Calculated properties

The reaction Si-H + HCl → Si-Cl + H2 of one molecule with one Si-H bond in hydrogenated amorphous silicon carbonitride (SiCN:H) with 39% H (modelled as Si36N22C28H54) (at one 1.49 Å bond picked as typical, with the attacked Si bonded to 1 H, 2 N and 1 C, and the leaving H to 1 Si, with the molecule beside it, before it reacts) was studied in r²SCAN+rVV10 (remark: the glass is a bond-switching model), where its separation between the Si under attack and the departing H equals 1.48 angstrom, its distance of the molecule's chlorine atom from the attacked silicon atom equals 3.51 angstrom, its distance between the attacking molecule's chlorine and the transferring hydrogen equals 1.36 angstrom and its interatomic distance from the departing H to the transferring H equals 2.33 angstrom.